First-principles data

DFT (r2SCAN) gives Ni5Zn7Zr in Imm2, no. 44 a CIE 1976 lightness of 81, a CIELAB a* of 1, a b* (CIELAB color) of 4 and a metric chroma C*_ab of 4.

DFT (r2SCAN) gives AlCu4LaSc2 in R-3m, no. 166 a CIE 1976 lightness of 79, a CIELAB a* of 4, a b* (CIELAB color) of 17 and a metric chroma C*_ab of 17.

DFT (r2SCAN) gives Pt2Sr2Zn15 in R-3m, no. 166 a CIE 1976 lightness of 86, a CIELAB a* of 0.00, a b* (CIELAB color) of 4 and a metric chroma C*_ab of 4.

DFT (r2SCAN) predicts that CuMgPdY in F-43m, no. 216 has a CIE 1976 lightness of 81, a CIELAB a* of 6, a b* (CIELAB color) of 32 and a metric chroma C*_ab of 33.

DFT (r2SCAN) gives AgBPdPt in R3m, no. 160 a CIE 1976 lightness of 78, a CIELAB a* of 4, a b* (CIELAB color) of 12 and a metric chroma C*_ab of 12.

DFT (r2SCAN) predicts that CaPt2Al4 in Pnma has a CIE 1976 lightness of 85, a CIELAB a* of -3, a b* (CIELAB color) of 25 and a metric chroma C*_ab of 25.

DFT (r2SCAN) gives Mg4Ni4Y3 in Immm, no. 71 a CIE 1976 lightness of 82, a CIELAB a* of 2, a b* (CIELAB color) of -2 and a metric chroma C*_ab of 3.

DFT (r2SCAN) gives Ni2TcU in P4/mmm, no. 123 a CIE 1976 lightness of 80, a CIELAB a* of 2, a b* (CIELAB color) of -5 and a metric chroma C*_ab of 6.

DFT (r2SCAN) predicts that HfCuP2 in P4/nmm has a CIE 1976 lightness of 76, a CIELAB a* of 2, a b* (CIELAB color) of 3 and a metric chroma C*_ab of 4.

DFT (r2SCAN) gives SrRu4Ge6 in I-42m a CIE 1976 lightness of 73, a CIELAB a* of -2, a b* (CIELAB color) of -1 and a metric chroma C*_ab of 3.

r2SCAN+rVV10 gives hexagonal barium zirconium selenide in P63/mmc, no. 194 a CIE 1976 lightness of 63, a CIELAB a* of -5, a b* (CIELAB color) of 2 and a metric chroma C*_ab of 6.

DFT (r2SCAN) predicts that Ta2NbRu in P4/mmm has a CIE 1976 lightness of 80, a CIELAB a* of 1, a b* (CIELAB color) of 3 and a metric chroma C*_ab of 3.

DFT (r2SCAN) gives NbPd2V in P4/mmm, no. 123 a CIE 1976 lightness of 82, a CIELAB a* of -1, a b* (CIELAB color) of 6 and a metric chroma C*_ab of 7.

DFT (r2SCAN) predicts that NbPd8Zn2 in C2/m has a CIE 1976 lightness of 84, a CIELAB a* of -2, a b* (CIELAB color) of 1 and a metric chroma C*_ab of 2.

DFT (r2SCAN) gives Sc3Se8Y5 in R-3m, no. 166 a CIE 1976 lightness of 77, a CIELAB a* of 3, a b* (CIELAB color) of 50 and a metric chroma C*_ab of 50.

r2SCAN+rVV10 predicts that BiHfSn in P4/nmm, no. 129 has a CIE 1976 lightness of 76, a CIELAB a* of -1, a b* (CIELAB color) of -1 and a metric chroma C*_ab of 2.